Relaxed structures from a DFT study of these cases:
- C on O's site with added H near the interface of amorphous SiO2 on amorphous InGaZnO4
- C on O's site near the interface of amorphous SiO2 on amorphous InGaZnO4

They can include metastable forms and reference structures, such as a clean host or a free molecule. Learned potentials proposed many of the starting structures, and made any amorphous part.

A periodic cell (CGa20HIn20O149Si35Zn20, charge -1), relaxed in r2SCAN:
246
Lattice="11 0 0 0 11 0 0 0 26.3236" pbc="T T T"
Zn 0.465 5.988 0.088
Si 9.331 10.113 0.119
O 7.642 10.038 0.155
O 9.778 0.606 0.383
O 6.775 1.951 0.436
O 1.625 7.542 0.436
O 9.628 6.226 0.506
Zn 8.916 2.226 0.628
O 4.687 3.796 0.573
Ga 6.325 0.211 0.734
O 2.19 2.553 0.68
O 2.327 10.575 0.784
In 5.492 5.857 0.951
O 6.813 7.437 1.14
O 9.978 9.105 1.202
Zn 3.112 3.863 1.914
O 0.99 4.726 1.962
In 8.833 7.418 2.002
Ga 0.801 8.526 2.023
In 1.898 1.025 2.175
O 9.032 3.351 2.193
H 0.772 5.633 2.351
O 6.015 10.828 2.485
O 4.328 5.438 2.678
O 2.734 8.469 2.827
Zn 4.607 9.407 2.762
Ga 10.676 3.678 2.909
C 10.821 7.178 3.068
O 0.748 10.292 3.111
O 5.993 2.891 3.194
O 0.431 2.058 3.278
O 3.123 2.585 3.438
O 3.503 10.959 3.411
Zn 7.86 2.558 3.477
O 8.044 8.583 3.749
Ga 5.552 4.558 3.827
Zn 3.596 6.988 3.763
Zn 7.412 10.335 3.834
In 5.034 1.24 4.022
O 7.023 5.65 3.99
Ga 2.223 9.823 4.125
O 8.552 0.889 4.199
O 5.079 8.227 4.311
Zn 0.599 6.027 4.45
In 10.636 0.631 4.63
O 10.355 4.406 4.638
In 9.942 8.22 4.748
Zn 6.836 7.456 4.877
O 2.445 6.128 5.039
Ga 2.544 2.246 5.171
O 6.188 10.944 5.294
O 1.696 0.631 5.422
O 4.77 4.586 5.492
In 8.398 4.974 5.462
O 7.294 3.171 5.619
O 2.572 9.053 5.727
O 10.485 9.885 5.792
O 4.237 1.903 5.928
O 8.646 6.979 5.975
Zn 5.059 9.348 5.968
In 7.902 1.218 6.34
O 1.87 3.564 6.341
O 0.243 7.017 6.253
O 10.071 1.806 6.356
Ga 3.18 4.984 6.362
Zn 10.846 3.585 6.457
Ga 1.951 7.561 6.612
Ga 5.658 3.511 6.756
O 6.207 7.948 6.963
In 1.95 10.523 7.242
O 9.443 4.774 7.383
O 3.081 6.403 7.528
O 6.126 1.833 7.624
Ga 9.966 6.666 7.563
O 4.247 10.15 7.561
O 8.097 10.541 7.576
Ga 4.497 0.971 7.657
O 6.584 4.922 7.701
Zn 9.981 9.869 7.65
O 4.009 3.896 7.936
Ga 7.498 8.825 7.925
O 2.74 1.251 8.241
O 1.641 8.651 8.249
Zn 5.603 6.605 8.347
Zn 10.32 1.635 8.393
O 9.204 8.17 8.386
O 8.477 2.226 8.499
Ga 2.382 3.027 8.45
O 0.299 10.989 8.502
Ga 7.954 4.032 8.641
O 0.538 3.249 8.755
O 0.334 6.193 8.864
Ga 6.835 1.439 9.403
In 2.276 6.951 9.462
O 4.352 7.617 9.54
O 6.808 9.05 9.639
O 5.033 0.703 9.695
Ga 10.759 4.675 9.677
In 4.737 9.607 9.717
O 6.609 3.274 9.949
Zn 4.835 4.1 9.859
O 8.93 4.867 9.998
Zn 0.928 9.637 9.987
O 3.112 3.032 10.258
O 6.268 6.063 10.469
O 3.471 5.549 10.623
O 2.846 10.106 10.763
O 7.667 0.671 10.868
In 8.36 9.595 10.888
O 10.313 10.291 10.887
In 3.147 1.115 10.964
O 1.38 8.003 11.135
O 0.529 4.948 11.348
Ga 7.911 5.829 11.261
Ga 4.778 6.722 11.34
O 9.76 2.485 11.437
Zn 2.355 4.248 11.553
O 8.959 7.28 11.69
Ga 10.571 0.867 11.834
In 7.725 2.649 11.802
O 1.268 1.575 11.97
O 4.752 8.476 12.073
O 5.704 2.496 12.375
In 0.131 6.887 12.365
Zn 10.556 3.812 12.617
O 7.61 4.618 12.625
In 2.693 8.921 12.734
O 7.572 9.459 12.825
O 3.597 1.092 13.059
O 4.569 5.699 13.106
O 9.927 0.044 13.432
O 2.181 6.845 13.417
O 2.452 4.146 13.485
Ga 5.756 9.182 13.529
Si 5.098 1.516 13.55
O 10.22 5.478 13.65
Zn 8.511 7.894 13.563
O 5.925 0.116 13.665
Zn 7.907 0.2 13.681
O 10.406 8.376 13.722
O 1.371 10.153 13.778
In 5.95 4.195 13.913
Si 3.113 5.604 13.914
In 1.892 2.005 13.989
O 8.208 2.086 14.019
O 10.852 2.675 14.156
Si 10.837 9.874 14.16
O 6.648 7.744 14.417
O 4.074 9.197 14.515
O 5.079 2.508 14.802
Si 9.456 2.532 14.979
Si 9.752 5.434 15.194
O 8.653 6.63 15.431
O 3.422 5.626 15.505
O 9.082 4.01 15.55
O 6.352 5.281 15.553
Si 7.001 6.711 15.633
O 10.383 10.018 15.728
O 2.093 1.993 15.974
O 0.044 5.67 16.121
Si 4.051 9.673 16.076
O 9.715 1.54 16.227
O 5.375 10.58 16.268
O 2.736 10.492 16.506
O 7.9 10.742 16.457
Si 9.501 10.998 16.656
Si 3.593 5.102 17.03
Si 2.466 0.978 17.137
O 4.399 3.727 17.096
O 6.655 7.386 17.059
O 4.223 8.442 17.094
Si 6.515 0.17 17.222
O 6.321 1.769 17.374
O 2.091 4.936 17.639
Si 0.582 5.515 17.623
Si 4.97 2.494 17.937
Si 5.261 7.489 17.88
O 3.794 1.385 17.994
O 4.449 6.103 17.983
O 1.275 0.901 18.23
O 0.578 7.016 18.246
O 9.91 10.764 18.194
O 10.583 4.568 18.484
O 6.474 10.522 18.704
Si 10.919 0.702 19.055
O 10.102 2.08 19.284
O 5.732 8.075 19.325
O 5.372 3.014 19.429
O 2.614 8.165 19.552
Si 1.189 7.402 19.678
Si 10.331 3.597 19.753
Si 5.886 9.605 19.888
O 4.367 9.983 20.329
O 3.094 3.893 20.358
O 0.256 0.023 20.473
O 1.44 6.037 20.489
O 0.19 8.384 20.489
O 0.621 3.58 20.712
Si 4.672 3.781 20.651
O 9.068 4.115 20.651
O 5.184 5.311 20.811
Si 3.346 8.844 20.839
Si 1.815 4.581 21.047
O 6.768 9.789 21.216
Si 0.618 9.713 21.333
O 4.051 7.651 21.696
O 2.196 9.592 21.69
O 4.907 2.975 22.035
Si 5.035 6.401 21.996
Si 8.787 3.944 22.236
O 6.537 6.946 22.182
O 7.476 3.054 22.496
O 2.044 4.772 22.624
O 10.858 9.779 22.733
O 8.913 8.036 22.836
Si 6.793 10.354 22.756
O 6.084 0.81 22.865
O 10.097 3.316 22.932
Si 6.074 2.408 22.997
O 8.538 5.403 22.989
Si 7.816 6.901 23.131
O 8.376 10.618 23.052
O 4.475 5.598 23.314
Si 9.448 9.472 23.419
O 6.176 9.301 23.782
Si 3.001 5.124 23.865
O 5.778 2.861 24.526
Si 10.633 3.417 24.47
O 0.817 2.344 24.721
O 2.468 6.444 24.659
O 7.42 6.89 24.698
O 3.013 3.777 24.775
O 0.036 4.933 24.849
O 3.107 1.016 25.037
O 2.94 9.17 25.03
O 9.684 9.431 25
O 9.246 3.199 25.325
Si 2.306 2.418 25.384
In 8.66 5.256 25.412
Si 2.855 7.669 25.677
In 6.282 8.49 25.662
Si 3.287 10.575 25.831
Si 5.978 3.232 26.093
O 4.388 7.348 26.203
O 4.895 10.377 26.229
O 6.908 4.564 26.271

A periodic cell (CGa20HIn20O149Si35Zn20, net moment 1 μB), relaxed in r2SCAN:
246
Lattice="11 0 0 0 11 0 0 0 26.3236" pbc="T T T"
O 6.791 4.628 0.022
Si 8.948 9.913 0.164
O 6.628 1.944 0.394
O 1.602 7.464 0.398
Zn 8.775 1.975 0.514
O 4.561 3.781 0.534
Ga 6.127 0.205 0.654
O 2.227 2.415 0.755
In 5.172 5.841 0.818
O 2.016 10.338 0.778
O 9.34 0.281 0.905
O 9.244 8.608 1.025
Zn 0.229 6.149 1.228
O 9.208 5.737 1.343
O 6.169 7.651 1.275
H 8.933 4.282 1.869
Ga 1.327 8.734 1.873
Zn 3.008 3.848 1.999
In 8.087 7.323 2.122
In 2.017 0.95 2.236
O 9.114 3.316 2.169
O 1.141 4.626 2.216
O 6.165 10.784 2.425
O 4.34 5.395 2.693
Zn 4.928 9.212 2.671
O 3.009 8.445 2.796
C 0.193 7.449 2.908
Ga 10.852 3.549 2.952
O 6.075 2.879 3.145
O 0.424 1.891 3.233
O 0.96 10.263 3.184
O 3.69 10.899 3.279
O 3.17 2.506 3.473
Zn 7.903 2.501 3.548
Ga 5.657 4.567 3.75
O 7.155 5.689 3.832
Zn 3.776 6.963 3.832
O 8.084 8.543 3.804
Zn 7.563 10.357 3.788
In 5.14 1.201 3.993
Zn 0.842 5.904 4.017
O 8.672 0.888 4.221
Ga 2.473 9.824 4.155
O 5.234 8.177 4.376
O 10.445 4.434 4.561
In 10.082 8.153 4.616
In 10.764 0.558 4.681
O 2.514 6.093 4.971
Zn 6.935 7.439 5.081
Ga 2.682 2.202 5.234
O 6.308 10.916 5.258
O 1.871 0.556 5.431
O 4.904 4.616 5.441
In 8.499 4.947 5.417
O 7.404 3.161 5.547
O 2.741 8.991 5.721
O 10.464 9.816 5.733
O 4.396 1.906 5.921
O 8.74 6.941 5.869
Zn 5.171 9.355 5.993
O 0.294 7.006 6.101
O 10.208 1.819 6.332
O 1.978 3.555 6.322
Ga 3.288 4.981 6.318
In 8.028 1.21 6.359
Zn 10.96 3.618 6.428
Ga 1.986 7.511 6.537
Ga 5.744 3.507 6.727
O 6.328 7.954 7.019
O 9.546 4.768 7.322
In 2.127 10.479 7.279
O 3.135 6.395 7.469
Ga 10.083 6.653 7.477
O 6.259 1.841 7.604
O 6.702 4.917 7.64
Zn 10.106 9.825 7.623
O 4.356 10.161 7.571
O 8.211 10.562 7.628
Ga 4.625 0.982 7.704
O 4.118 3.906 7.9
Ga 7.609 8.852 7.983
O 2.85 1.279 8.21
O 1.665 8.617 8.178
O 9.306 8.133 8.313
Zn 10.45 1.635 8.371
Ga 2.48 3.053 8.436
Zn 5.728 6.603 8.4
O 0.414 10.978 8.444
O 8.6 2.233 8.474
Ga 8.048 4.032 8.615
O 0.633 3.26 8.741
O 0.438 6.168 8.769
Ga 6.964 1.44 9.396
In 2.346 6.97 9.414
O 4.412 7.643 9.513
Ga 10.831 4.694 9.646
O 5.142 0.714 9.676
O 6.908 9.043 9.684
In 4.839 9.617 9.785
O 6.709 3.282 9.918
Zn 4.928 4.104 9.867
O 8.999 4.936 9.938
Zn 0.978 9.654 9.969
O 3.201 3.056 10.239
O 6.292 6.055 10.431
O 3.515 5.568 10.588
O 2.901 10.137 10.729
O 10.365 10.353 10.824
O 7.744 0.689 10.892
In 3.179 1.144 10.952
In 8.436 9.611 10.96
O 1.422 8.027 11.088
Ga 7.956 5.852 11.221
O 0.576 4.988 11.319
Ga 4.804 6.737 11.331
O 9.795 2.553 11.402
Zn 2.402 4.271 11.526
O 8.978 7.317 11.67
Ga 10.597 0.926 11.789
In 7.761 2.676 11.816
O 1.299 1.628 11.931
O 4.787 8.51 12.045
O 5.721 2.528 12.337
In 0.169 6.92 12.339
Zn 10.604 3.856 12.604
O 7.628 4.661 12.594
In 2.71 8.956 12.723
O 7.603 9.467 12.869
O 3.613 1.121 13.038
O 4.581 5.731 13.087
O 9.936 0.08 13.361
O 2.199 6.879 13.381
Si 5.117 1.547 13.519
O 2.465 4.176 13.458
Ga 5.764 9.207 13.538
O 5.936 0.141 13.618
O 10.249 5.518 13.633
Zn 8.528 7.884 13.58
Zn 7.917 0.224 13.684
O 10.429 8.414 13.665
O 1.377 10.204 13.747
In 5.968 4.227 13.895
Si 3.12 5.634 13.895
In 1.905 2.025 13.972
O 8.217 2.112 13.991
O 10.861 2.695 14.133
Si 10.836 9.916 14.111
O 6.612 7.751 14.407
O 4.06 9.23 14.496
O 5.106 2.536 14.771
Si 9.465 2.559 14.957
Si 9.751 5.465 15.171
O 8.639 6.661 15.38
O 9.08 4.039 15.51
O 6.356 5.291 15.548
O 3.4 5.667 15.488
Si 6.982 6.731 15.624
O 10.329 10.046 15.663
O 2.089 2.017 15.955
O 0.012 5.705 16.133
Si 4.027 9.707 16.065
O 9.7 1.559 16.201
O 5.344 10.629 16.226
O 2.711 10.518 16.511
O 7.862 10.778 16.458
Si 9.47 0.015 16.627
Si 3.555 5.133 17.014
Si 2.438 1.012 17.135
O 4.35 3.75 17.054
O 6.643 7.4 17.053
O 4.218 8.477 17.082
Si 6.468 0.205 17.21
O 6.284 1.805 17.365
O 2.055 4.975 17.633
Si 0.529 5.507 17.639
Si 4.934 2.539 17.919
Si 5.242 7.507 17.869
O 3.76 1.425 18.001
O 4.425 6.124 17.964
O 9.904 10.745 18.149
O 1.226 0.962 18.21
O 0.474 6.98 18.318
O 10.544 4.512 18.466
O 6.368 10.545 18.684
Si 10.876 0.702 19.032
O 9.992 2.043 19.281
O 5.698 8.085 19.322
O 5.35 3.105 19.389
O 2.514 8.079 19.625
Si 10.292 3.552 19.745
Si 1.069 7.355 19.759
Si 5.793 9.623 19.873
O 3.103 4.043 20.332
O 4.261 9.945 20.322
O 0.233 0.006 20.436
O 0.084 8.367 20.548
O 0.637 3.443 20.622
Si 4.676 3.873 20.623
O 1.257 5.989 20.599
O 9.112 4.135 20.718
O 5.25 5.377 20.846
Si 3.257 8.81 20.876
Si 1.741 4.518 21.032
O 6.676 9.844 21.197
Si 0.531 9.716 21.347
O 3.986 7.641 21.748
O 2.105 9.562 21.728
O 4.893 3.032 21.988
Si 4.966 6.397 22.07
Si 8.771 4.005 22.297
O 7.473 3.077 22.506
O 6.415 6.97 22.465
O 1.903 4.538 22.627
O 10.732 9.86 22.723
Si 6.646 10.394 22.739
O 5.994 0.875 22.863
Si 6.042 2.473 22.971
O 8.469 5.446 23.047
O 8.832 8.079 22.983
O 10.071 3.44 23.074
O 8.215 10.623 23.114
O 4.316 5.51 23.294
Si 7.777 6.91 23.289
Si 9.358 9.551 23.476
O 5.889 9.37 23.702
Si 2.848 5.013 23.824
O 5.725 2.957 24.495
O 2.207 6.362 24.47
Si 10.448 3.512 24.657
O 2.88 3.708 24.81
O 7.456 6.953 24.902
O 2.732 9.092 24.934
O 0.615 2.437 24.967
O 9.67 9.657 25.048
O 2.793 0.896 25.062
O 10.691 5.024 25.227
O 9.033 3.153 25.419
Si 2.163 2.377 25.456
Si 2.643 7.543 25.478
In 5.952 8.501 25.53
In 8.655 5.348 25.694
Si 3.014 10.45 25.807
O 4.22 7.207 25.864
Si 5.89 3.271 26.072
O 7.304 10.038 26.167
O 4.598 10.343 26.311

A periodic cell (CGa20HIn20O149Si35Zn20, net moment 1 μB), relaxed in r2SCAN:
246
Lattice="11 0 0 0 11 0 0 0 26.3236" pbc="T T T"
O 7.612 10.018 0.135
Si 9.302 10.113 0.09
Zn 0.414 5.974 0.274
O 9.758 0.593 0.38
O 6.751 1.942 0.416
O 1.585 7.554 0.39
Zn 8.875 2.2 0.627
O 4.667 3.775 0.562
Ga 6.293 0.203 0.72
O 2.197 2.536 0.717
O 2.204 10.506 0.763
In 5.395 5.85 0.904
O 9.557 6.134 0.856
O 6.634 7.509 1.123
O 9.94 9.091 1.191
Zn 3.148 3.819 1.941
In 8.609 7.599 1.902
Ga 0.925 8.626 1.926
O 0.994 4.714 1.967
In 1.914 1.003 2.181
O 9.022 3.309 2.197
H 0.886 5.604 2.431
O 6.053 10.801 2.477
O 4.324 5.419 2.676
O 2.802 8.467 2.806
Zn 4.666 9.373 2.758
Ga 10.668 3.631 2.896
C 0.099 7.246 3.092
O 0.782 10.256 3.101
O 5.989 2.864 3.174
O 0.429 2.02 3.264
O 3.534 10.945 3.362
Zn 7.855 2.525 3.492
O 3.121 2.556 3.453
O 8.055 8.54 3.687
Ga 5.57 4.537 3.809
Zn 3.624 6.982 3.777
Zn 7.43 10.317 3.839
In 5.052 1.215 4.03
O 7.041 5.63 3.967
Ga 2.269 9.825 4.13
O 8.569 0.855 4.2
O 5.121 8.203 4.324
Zn 0.641 5.941 4.483
In 10.652 0.607 4.633
O 10.371 4.403 4.605
In 9.947 8.164 4.706
Zn 6.841 7.406 4.921
O 2.483 6.101 5.042
Ga 2.565 2.216 5.192
O 6.206 10.901 5.287
O 1.727 0.579 5.401
O 4.796 4.555 5.478
In 8.393 4.935 5.463
O 7.31 3.128 5.586
O 2.608 9.019 5.713
O 10.459 9.838 5.731
O 4.258 1.868 5.93
O 8.65 6.956 5.904
Zn 5.079 9.321 5.992
O 0.252 7.005 6.202
O 10.099 1.789 6.345
O 1.885 3.55 6.33
In 7.931 1.197 6.351
Ga 3.218 4.961 6.373
Zn 10.867 3.566 6.471
Ga 1.968 7.536 6.608
Ga 5.676 3.486 6.753
O 6.241 7.927 6.979
O 9.467 4.764 7.345
In 2.002 10.492 7.252
O 3.089 6.382 7.528
Ga 10.003 6.634 7.549
O 6.152 1.812 7.617
Zn 10.02 9.825 7.613
O 4.262 10.132 7.573
O 8.14 10.518 7.564
Ga 4.519 0.954 7.685
O 6.626 4.903 7.661
O 4.032 3.875 7.926
Ga 7.524 8.819 7.944
O 2.752 1.244 8.224
O 1.634 8.621 8.221
O 9.231 8.132 8.338
Zn 10.339 1.603 8.398
Zn 5.655 6.595 8.388
O 8.5 2.217 8.486
Ga 2.395 3.016 8.454
O 0.319 10.958 8.465
Ga 7.968 4.018 8.643
O 0.546 3.231 8.743
O 0.371 6.154 8.822
Ga 6.85 1.44 9.409
In 2.294 6.946 9.462
O 4.363 7.618 9.537
O 5.046 0.701 9.69
Ga 10.779 4.66 9.679
O 6.841 9.053 9.653
In 4.765 9.6 9.763
O 6.625 3.276 9.937
Zn 4.844 4.085 9.875
O 8.948 4.893 9.965
Zn 0.931 9.639 9.989
O 3.119 3.027 10.252
O 6.28 6.07 10.443
O 3.492 5.539 10.615
O 2.849 10.11 10.756
O 7.674 0.678 10.871
In 8.373 9.614 10.93
O 10.32 10.327 10.864
In 3.145 1.117 10.979
O 1.383 8.005 11.115
Ga 7.925 5.837 11.246
O 0.542 4.957 11.341
Ga 4.789 6.721 11.343
O 9.763 2.509 11.424
Zn 2.365 4.248 11.554
O 8.961 7.294 11.683
Ga 10.575 0.891 11.836
In 7.729 2.643 11.822
O 1.272 1.6 11.967
O 4.766 8.492 12.059
O 5.698 2.506 12.359
In 0.14 6.898 12.363
Zn 10.559 3.828 12.617
O 7.61 4.628 12.605
In 2.698 8.929 12.739
O 7.586 9.468 12.858
O 3.597 1.1 13.062
O 4.578 5.714 13.098
O 9.925 0.055 13.418
O 2.19 6.857 13.401
Si 5.101 1.527 13.543
O 2.462 4.159 13.481
Ga 5.759 9.19 13.536
O 10.225 5.492 13.645
Zn 8.515 7.887 13.574
O 5.927 0.126 13.652
Zn 7.907 0.2 13.746
O 10.413 8.389 13.706
O 1.371 10.169 13.762
In 5.957 4.207 13.913
Si 3.121 5.618 13.909
In 1.895 2.021 13.994
O 8.21 2.098 14.02
O 10.852 2.684 14.148
Si 10.838 9.887 14.149
O 6.63 7.736 14.406
O 4.072 9.205 14.512
O 5.092 2.519 14.794
Si 9.461 2.548 14.981
Si 9.755 5.451 15.191
O 8.65 6.646 15.413
O 9.087 4.027 15.545
O 3.425 5.647 15.499
O 6.361 5.282 15.557
Si 6.995 6.718 15.63
O 10.375 10.028 15.713
O 2.099 2.015 15.974
O 0.041 5.694 16.122
Si 4.047 9.687 16.076
O 9.72 1.551 16.222
O 5.372 10.595 16.255
O 7.894 10.765 16.436
O 2.733 10.51 16.502
Si 9.499 0.008 16.648
Si 3.59 5.116 17.025
Si 2.463 0.996 17.137
O 4.389 3.737 17.081
O 6.653 7.4 17.052
O 4.223 8.46 17.1
Si 6.509 0.184 17.214
O 6.314 1.782 17.374
O 2.087 4.955 17.635
Si 0.576 5.524 17.624
Si 4.963 2.512 17.932
Si 5.26 7.499 17.879
O 3.788 1.402 18
O 4.45 6.113 17.978
O 1.259 0.923 18.217
O 9.904 10.765 18.184
O 0.561 7.014 18.269
O 10.579 4.563 18.474
O 6.468 10.525 18.692
Si 10.907 0.714 19.044
O 10.069 2.081 19.276
O 5.735 8.078 19.326
O 5.368 3.053 19.416
O 2.6 8.141 19.575
Si 10.328 3.594 19.743
Si 1.163 7.4 19.703
Si 5.877 9.613 19.878
O 4.356 9.981 20.32
O 3.111 3.972 20.366
O 0.257 0.042 20.462
O 1.379 6.042 20.543
O 0.173 8.403 20.498
Si 4.688 3.827 20.642
O 0.635 3.543 20.679
O 9.091 4.134 20.668
O 5.235 5.346 20.826
Si 3.336 8.846 20.843
Si 1.791 4.576 21.05
O 6.759 9.805 21.209
Si 0.611 9.735 21.327
O 4.046 7.664 21.715
O 2.188 9.604 21.692
O 4.919 3.01 22.021
Si 5.027 6.415 22.019
Si 8.795 3.977 22.249
O 6.506 6.97 22.307
O 7.497 3.064 22.501
O 1.981 4.703 22.643
O 10.843 9.821 22.725
Si 6.769 10.377 22.743
O 8.911 8.053 22.825
O 6.075 0.838 22.851
Si 6.082 2.436 22.981
O 10.113 3.386 22.973
O 8.53 5.422 23.009
O 8.346 10.623 23.081
Si 7.839 6.909 23.173
O 4.424 5.587 23.307
Si 9.441 9.487 23.406
Si 2.957 5.107 23.849
O 6.104 9.345 23.766
O 5.773 2.887 24.513
Si 10.567 3.472 24.529
O 2.379 6.436 24.601
O 0.763 2.426 24.808
O 2.981 3.79 24.808
O 7.519 6.949 24.772
O 10.88 5.011 24.994
O 2.894 9.169 24.991
O 9.691 9.424 24.992
O 3.027 1.008 25.062
O 9.169 3.22 25.35
Si 2.273 2.435 25.416
In 8.669 5.306 25.551
Si 2.794 7.654 25.598
In 6.183 8.51 25.605
Si 3.209 10.556 25.829
Si 5.969 3.236 26.078
O 4.326 7.314 26.107
O 6.87 4.593 26.285
O 4.816 10.375 26.267

A periodic cell (CGa20HIn20O149Si35Zn20, net moment 1 μB), relaxed in r2SCAN:
246
Lattice="11 0 0 0 11 0 0 0 26.3236" pbc="T T T"
O 6.765 4.642 0.003
Si 9.069 10.101 0.068
O 9.569 0.578 0.306
O 6.615 1.979 0.417
O 1.624 7.452 0.398
O 4.537 3.812 0.546
Zn 8.765 2.2 0.625
Zn 0.361 5.863 0.594
Ga 6.178 0.231 0.668
O 2.139 2.511 0.765
O 2.065 10.36 0.804
In 5.226 5.871 0.854
O 9.38 6.152 0.989
O 6.272 7.678 1.208
O 9.438 9.154 1.306
In 8.243 7.608 1.894
Ga 1.375 8.738 1.881
Zn 2.967 3.919 2.02
In 1.979 1.014 2.235
O 9.065 3.281 2.19
O 1.033 4.796 2.204
H 10.522 6.988 2.27
O 6.185 10.787 2.439
O 4.337 5.425 2.7
Zn 4.888 9.3 2.703
O 3.035 8.49 2.8
Ga 10.716 3.613 2.88
C 0.18 7.538 2.938
O 6.062 2.864 3.163
O 0.939 10.292 3.162
O 0.477 2.019 3.317
O 3.665 10.959 3.283
Zn 7.924 2.5 3.505
O 3.169 2.568 3.46
Ga 5.623 4.538 3.772
Zn 3.786 7 3.841
O 8.125 8.488 3.784
Zn 7.552 10.304 3.83
O 7.089 5.651 3.944
In 5.149 1.211 4.018
Zn 0.836 5.883 4.082
O 8.655 0.845 4.228
Ga 2.442 9.898 4.177
O 5.24 8.215 4.365
O 10.422 4.497 4.546
In 10.741 0.58 4.654
In 10.051 8.11 4.73
O 2.519 6.12 4.969
Zn 6.912 7.386 5.022
Ga 2.652 2.222 5.203
O 6.291 10.898 5.269
O 1.863 0.558 5.414
In 8.458 4.921 5.424
O 4.85 4.575 5.454
O 7.37 3.121 5.576
O 2.718 8.996 5.708
O 10.555 9.807 5.731
O 4.356 1.89 5.926
O 8.719 6.926 5.918
Zn 5.17 9.341 6.012
O 0.295 6.959 6.13
O 10.194 1.814 6.328
O 1.944 3.559 6.31
Ga 3.259 4.972 6.329
In 8.006 1.198 6.361
Zn 10.934 3.613 6.384
Ga 1.983 7.519 6.544
Ga 5.718 3.482 6.731
O 6.311 7.925 7.007
O 9.524 4.736 7.324
In 2.091 10.475 7.271
O 3.124 6.392 7.473
Ga 10.068 6.612 7.51
O 6.221 1.812 7.621
O 6.673 4.892 7.65
Zn 10.103 9.805 7.614
O 4.328 10.143 7.579
O 8.221 10.506 7.556
Ga 4.587 0.966 7.704
O 4.083 3.891 7.915
Ga 7.604 8.814 7.963
O 2.817 1.262 8.216
O 1.649 8.606 8.178
O 9.306 8.113 8.326
Zn 10.428 1.626 8.364
Zn 5.707 6.586 8.393
O 8.569 2.203 8.474
Ga 2.456 3.035 8.456
O 0.391 10.965 8.451
Ga 8.028 4.008 8.614
O 0.616 3.231 8.763
O 0.426 6.136 8.789
Ga 6.917 1.435 9.412
In 2.329 6.954 9.42
O 4.397 7.626 9.517
O 5.104 0.699 9.695
Ga 10.817 4.661 9.667
O 6.897 9.048 9.66
In 4.821 9.601 9.78
O 6.688 3.272 9.929
Zn 4.905 4.093 9.866
O 8.983 4.912 9.939
Zn 0.963 9.645 9.977
O 3.185 3.037 10.255
O 6.283 6.049 10.434
O 3.501 5.553 10.595
O 2.881 10.118 10.739
O 10.35 10.339 10.836
O 7.72 0.677 10.891
In 8.418 9.603 10.95
In 3.17 1.124 10.969
O 1.405 8.01 11.09
Ga 7.944 5.834 11.222
O 0.564 4.969 11.335
Ga 4.794 6.723 11.333
O 9.784 2.536 11.412
Zn 2.391 4.256 11.538
O 8.967 7.299 11.671
Ga 10.589 0.91 11.803
In 7.751 2.659 11.824
O 1.289 1.611 11.948
O 4.779 8.496 12.048
O 5.712 2.513 12.349
In 0.154 6.906 12.344
Zn 10.59 3.84 12.616
O 7.618 4.645 12.598
In 2.7 8.938 12.725
O 7.591 9.456 12.862
O 3.605 1.105 13.055
O 4.573 5.718 13.092
O 9.927 0.065 13.377
O 2.189 6.865 13.387
Si 5.109 1.533 13.532
O 2.459 4.163 13.47
Ga 5.756 9.194 13.539
O 5.931 0.128 13.631
O 10.235 5.505 13.64
Zn 8.516 7.873 13.577
Zn 7.911 0.206 13.699
O 10.415 8.398 13.675
O 1.369 10.182 13.752
In 5.959 4.215 13.9
Si 3.113 5.623 13.902
In 1.898 2.015 13.986
O 8.21 2.099 14.002
O 10.854 2.684 14.144
Si 10.83 9.899 14.121
O 6.611 7.743 14.413
O 4.054 9.213 14.5
O 5.096 2.525 14.782
Si 9.457 2.548 14.967
Si 9.744 5.454 15.179
O 8.634 6.649 15.392
O 9.073 4.028 15.522
O 3.396 5.658 15.495
O 6.347 5.282 15.552
Si 6.978 6.721 15.63
O 10.336 10.033 15.677
O 2.069 2.002 15.971
O 0.011 5.694 16.134
Si 4.023 9.693 16.067
O 9.697 1.549 16.211
O 5.341 10.613 16.229
O 7.863 10.764 16.445
O 2.706 10.504 16.513
Si 9.47 0.004 16.632
Si 3.555 5.123 17.02
Si 2.431 0.993 17.145
O 4.349 3.74 17.063
O 6.639 7.389 17.06
O 4.215 8.466 17.089
Si 6.471 0.191 17.204
O 6.284 1.79 17.358
O 2.054 4.96 17.637
Si 0.532 5.506 17.638
Si 4.934 2.521 17.917
Si 5.24 7.499 17.877
O 3.76 1.408 18
O 4.421 6.116 17.971
O 1.229 0.933 18.232
O 9.891 10.743 18.16
O 0.495 6.986 18.304
O 10.538 4.525 18.473
O 6.388 10.532 18.679
Si 10.868 0.694 19.044
O 9.998 2.046 19.281
O 5.7 8.081 19.328
O 5.354 3.073 19.391
O 2.535 8.109 19.605
Si 10.281 3.558 19.746
Si 1.102 7.36 19.739
Si 5.818 9.62 19.876
O 3.089 3.954 20.342
O 4.293 9.956 20.336
O 0.203 -0.001 20.456
O 0.113 8.355 20.546
O 0.615 3.464 20.639
Si 4.668 3.833 20.622
O 1.323 5.989 20.56
O 9.088 4.133 20.712
O 5.193 5.358 20.816
Si 3.272 8.825 20.867
Si 1.75 4.512 21.027
O 6.716 9.852 21.19
Si 0.541 9.706 21.35
O 3.979 7.642 21.74
O 2.12 9.583 21.716
O 4.919 3.016 21.995
Si 4.955 6.389 22.038
Si 8.779 3.994 22.297
O 6.425 6.939 22.376
O 7.495 3.058 22.533
O 1.913 4.578 22.622
O 10.757 9.812 22.741
Si 6.685 10.385 22.739
O 6.035 0.863 22.884
O 8.832 8.033 22.857
Si 6.058 2.462 22.991
O 10.114 3.466 23.038
O 8.468 5.424 23.074
O 8.252 10.579 23.143
Si 7.763 6.9 23.234
O 4.333 5.519 23.289
Si 9.369 9.46 23.45
O 5.914 9.35 23.68
Si 2.864 5.036 23.822
O 5.706 2.949 24.505
O 2.243 6.394 24.482
Si 10.482 3.492 24.622
O 2.873 3.739 24.815
O 7.438 6.977 24.838
O 0.636 2.404 24.907
O 2.765 9.124 24.96
O 9.628 9.371 25.036
O 2.851 0.941 25.126
O 10.82 4.987 25.213
O 9.032 3.238 25.347
Si 2.16 2.406 25.465
Si 2.696 7.572 25.491
In 6.005 8.539 25.525
In 8.606 5.324 25.629
Si 3.066 10.478 25.838
O 4.256 7.237 25.899
Si 5.858 3.284 26.084
O 7.388 10.089 26.196
O 4.655 10.355 26.314
